| formula | symmetry | case | method | remark | result | observed |
|---|---|---|---|---|---|---|
| near-interface regular Zr–O bond, a-ZrO2 on a-Al2O3 | - | 1.3 Å into the amorphous ZrO2 from interface 1, total charge 0, reaction: Zr-O + H2 → Zr-H + H-O | r2SCAN+rVV10 | one path at one site in one model; not checked against measurements | initial-state energy on the reaction path, measured from the bare neutral site and isolated H2 1.02 eV; ΔETS vs. neutral site + H2(g) 1.40 eV; EFS − E(site⁰) − E(H2, gas) 0.64 eV | - |
| MgZn3Se4 | P-43m, #215 | Cr substituting for Mg, an ordered alloy | r²SCAN | - | Cr site-projected magnetic moment inside the PAW augmentation sphere, defect charge 0 3.37 μ_B; Cr site-projected magnetic moment inside the PAW augmentation sphere, defect charge -1 3.75 μ_B | - |
| clean Co(0001) single-crystal surface | - | ordered monolayer of the sulfonic acid C10H5F17O3S (R-SO3H → RSO3* + ½ H2, R = 1H,1H,2H,2H-perfluorodecyl), 2.72 molecules per nm², 1 per cell | optB88-vdW on rev-vdW-DF2 geometries | not checked against measurements | monolayer formation energy per molecule from the uncoated substrate and the vapor (negative values favorable) -2.55 eV | - |
| wurtzite AlN | P6_3mc, #186 | Hg substituting for Al, charge 0, spin 1/2, about C3v symmetry, nucleus: Al with 4 N at 1.89 to 1.92 Å, 7.17 Å from the atom with the most spin | DD-PBE0 on HSE06 geometries | the isotropic part lacks core polarization | isotropic ²⁷Al HFCC 4.20 MHz; ²⁷Al dipolar hyperfine coupling b (A∥ = a_iso + 2b) 0.94 MHz | - |
| Mo3Al | Pm-3n | C migration by the interstitial mechanism | r2SCAN+rVV10 + harmonic transition-state theory on rescaled r2SCAN geometries and vibrations | not checked against measurements | log10 diffusivity (m²/s, T = 100 °C) -15.3; log10 diffusivity (m²/s, T = 400 °C) -11.6; log10 diffusivity (m²/s, T = 800 °C) -9.8; effective activation energy of diffusivity, −kB d(ln D)/d(1/T), at 400 °C 0.63 eV; base-10 logarithm of the Arrhenius prefactor for diffusion in m²/s at 400 °C -6.8 | - |
| clean rutile TiO2(110) | - | band of the symmetric Mo-O stretch of O bonded to Mo and two Ti (mixed with the Mo-O stretch of O bonded to Mo and Ti; one mode per cell) at the reacting site after the step MoO2Cl2 → MoO2Cl* + Cl*, 1.1 nm² cell | r2SCAN+rVV10 | the product may have lower forms | average bond length for the stretching mode 1.909 angstrom; longitudinal interatomic force constant (Cartesian IFC) of the bond 12.0 eV/Å² | - |
| initially clean Cu(111) surface with S at a coverage of 9.1 × 10¹⁴ cm⁻² | - | recoil ejection of S from the surface, kick along the outward normal to the S atom, which has 3 S-Cu bonds to the surface and is outermost, 0.66 nm² cell at 0 K | r2SCAN molecular dynamics | this method missed its lab check on differences between elements' cohesive energies | minimum recoil kinetic energy needed to escape the surface 6.70 eV; recoil threshold energy normalised by the frozen-atom removal energy 1.10 | - |
| bare cubic TaN(100), distorted | - | surface Ta atom (bonded to 5 N, and to C of the adsorbate; 0.6 Å below the adsorbate-free surface's top heavy atom; one of 2 alike) beside intact adsorbed benzene, coverage 0.65 per nm² | PBEsol ΔSCF on r2SCAN+rVV10 geometries | its lab check passed, but had no case like this; the thin slab distorts; the surface is metastable, as it has a lower form; the slab is probably too thin, so it may be 0.4 eV off; its calibration, in a metal, may not carry over | Ta 4f7/2 BE (vs. EF, one-point calibration to experiment) 23.62 eV | - |
| gas-phase ReCl5 + BH3 ligand-exchange product complex before dissociation into ReHCl4 and BH2Cl | - | triplet | r2SCAN-D4//ωB97X-D3(BJ) | not checked against measurements; strong spin-orbit coupling is left out | enthalpy minus the summed enthalpies of the isolated reactants, all at 298 K -110.7 kJ mol⁻¹ | - |
| gas-phase abstraction Ti(N(CH3)2)2Cl2 + SiH3 → Ti(N(CH3)2)2Cl + SiH3Cl | - | - | ωB97M-V//ωB97X-D3(BJ) | this method missed its lab check on activation energies | enthalpy barrier at 298 K with respect to the free reactants on the doublet potential energy surface -1.9 kJ mol⁻¹ | - |
| clean m-HfO2(001) | - | C atom (bonded to 3 H and Si; one of 3 alike) of intact adsorbed SiHMe3, coverage 0.95 per nm² | PBEsol ΔSCF on r2SCAN+rVV10 geometries | its lab check passed, but had no case like this; the surface is metastable, as it has a lower form; at best metastable, as a reacted form is lower | C 1s core-level binding energy (CLBE, from the surface's pre-adsorption vacuum level, aligned to one measured peak) 289.92 eV | - |
| amorphous InGaZnO4 bearing 6.9 OH groups per square nanometer | - | O atom (in C5H8InO3; bonded to H and In, and to In of the surface; donating an H bond to O) of the adsorbed product of the step O-In(acac)2* + H2O → O-In(OH)(acac)* + Hacac (earlier: In(acac)3 binds at O-H and loses acac as Hacac), coverage 0.86 per nm² | PBEsol ΔSCF on r2SCAN+rVV10 geometries | its lab check passed, but had no case like this; one small patch, and a learned potential made the glass; the surface is metastable, as it has a lower form; the product may have lower forms | O 1s core-level binding energy (CLBE, from the surface's pre-adsorption vacuum level, aligned to one measured peak) 535.54 eV; EB(O 1s) − EB(substrate O 1s) 0.90 eV | - |
| Pt | Fm-3m, #225 | (112) surface, unreconstructed, vicinal to (111) | LDA on rescaled PBEsol geometries | not checked against measurements | surface energy σ 2.2 J/m2 | Pt (Fm-3m): mean surface energy = 2.28 J/m² (solid at melting point) |
| INT2 for Al–N bond cleavage in AlF2(H2O)-NHAl(OH)2(H2O) (AlN cluster model) by aqueous HF2⁻ | - | 3 further explicit waters, etchant at 1 mol/L, a path on which the metal first binds the new group; at this point: with the bond whole and a new group other than water on the metal | ωB97M-V/SMD//B3LYP-D4 | - | bond order (Wiberg) of the Al–N linkage to the departing fragment 0.36; IAO partial charge of the central Al 1.49 e; IAO charge on the leaving N -1.04 e | - |
| clean Ni(111) single-crystal surface | - | ordered monolayer of the phosphonic acid C10H6F17O3P (R-PO(OH)2 → RPO3H* + ½ H2, R = 1H,1H,2H,2H-perfluorodecyl), 2.75 molecules per nm², 1 per cell | optB88-vdW on rev-vdW-DF2 geometries | not checked against measurements; noisy by about 0.05 eV | work function of the unfunctionalized surface 5.38 eV | - |
| cleavage of the Si–O bond in the Al silicate model cluster Si(OH)3-OAl(OH)2(H2O) by aqueous HF | - | 3 further explicit waters, etchant at 1 mol/L, associative path | ωB97M-V/SMD//B3LYP-D4 | this method missed its lab check; the metal has fewer neighbors than in many solids, so may react far more easily than its film; the metal may hold too few waters; forms with a further bridge, which can be much lower, were left out | Δ‡G at 25 °C (greatest increase from the reactants or any preceding local minimum) 44.0 kJ mol⁻¹; base-10 logarithm of the per-bond Eyring rate in s⁻¹ at 25 °C and an etchant concentration of 1 mol L⁻¹ 5.1 | - |
| baddeleyite (ZrO2) | - | Pd substituting for Zr, charge +2, spin 1, about C1 symmetry, nucleus: O with 1 Pd at 1.99 Å and 2 Zr at 2.33 to 2.45 Å, with the most spin | HSE | a lower, rearranged state exists | ¹⁷O HFC principal value Aii (lowest in magnitude) 28.9 MHz; intermediate-magnitude principal value of the ¹⁷O hyperfine tensor 32.7 MHz; ¹⁷O HFC principal value Aii (greatest in magnitude) -155 MHz; A_iso^core(¹⁷O) 58.0 MHz | - |
| C | Fd-3m, #227 | Au substitutional, charge 0, spin 3/2, about Td symmetry, nucleus: C with 4 C at 1.52 to 1.55 Å, 3.94 Å from the atom with the most spin, mean of 12 alike | HSE | - | ¹³C hyperfine tensor eigenvalue with the smallest absolute value 10.3 MHz; A(¹³C) principal value (second largest in magnitude) 10.3 MHz; largest-magnitude principal value of the ¹³C hyperfine tensor 14.5 MHz; core-polarization contribution to the ¹³C isotropic hyperfine coupling constant -1.15 MHz | - |
| rutile TiO2 with 1 Lu for Ti and 1 Ta for Ti in 16 formula units | - | lowest arrangement found, stress-free, space group Cm, the ideal rutile cell's axes a ≤ b, single domain at 0 K and fixed strain | LDA | the same calculation in r2SCAN+rVV10 missed its lab check; the rutile cell can't hold a distortion that may lower it; functionals disagree on how polar it is; the cell is polar, so this may be a frozen ferroelectric's response; undoped rutile TiO2 comes out much too soft | mean static relative permittivity 570; static dielectric constant ε0 in the a direction 271; b-axis static k value 271; static permittivity εc 1180 | - |
| the reaction AlCpCl2* → AlCpCl* + Cl* on Al/Ru-terminated RuAl(110) | - | - | optB88-vdW//rev-vdW-DF2 | the same calculation in rev-vdW-DF2 missed its lab check; the top lies below the separated reactants or products | apparent activation barrier, referenced to the gas-phase reactant -3.03 eV | - |
| held-flat layered hexagonal Al0.75Sc0.25N with As on the anion site at 2.08% occupancy | - | stress-free, one quasi-random Al36Sc12N47As cell | r2SCAN+rVV10 | not checked against measurements | E − Ewz 163.3 meV per formula unit | - |
| initially bare Si(111), with adatoms and rest atoms (2×2), after adsorbing 7.8 I per nm² | - | 1.53 nm² cell | r2SCAN+rVV10 | a rebuilt layer, which a real surface needn't reach; from a provisional projection | mean I-Si ICOHP for added iodine bonded to 1 Si -5.29 eV; average covalent bond order ICOBI between I and Si for newly added I bonded to 1 Si 0.94 | - |
| amorphous mixed oxide of indium, gallium and zinc in the atomic proportions 1:1:2 | - | O atom (bonded to 2 In and 2 Zn; 2.90 Å from the defect) at an O vacancy with one H 3.4 Å away (charge -1; as H on metal; the missing O was bonded to 1 Ga and 3 Zn; the metals nearest to the vacant site are Zn at 1.5 Å, Ga at 1.6 Å, Zn at 2.8 Å, Zn at 3.3 Å and Zn at 3.4 Å) | r²SCAN | not checked against measurements; a learned potential made the glass; metals trap two of the electrons, and in HSE06 such forms are almost never as stable as charge +1; without the cell's charged background, about 0.2 eV higher per unit of positive charge; with the core hole its sign may differ | initial-state chemical shift of the O 1s binding energy from its mean in the defect-free film 0.28 eV; initial-state contribution to the O 1s binding energy shift, referenced to the same atom with no defect present 0.20 eV | - |
| amorphous Ga2O3 | - | Ga atom (bonded to 4 O at 1.81 to 1.87 Å), defect-free, quenched sample 8 | r2SCAN with semicore states | such values missed their lab check; a learned potential made the glass | ⁷¹Ga QCC (C_Q) 17.0 MHz | - |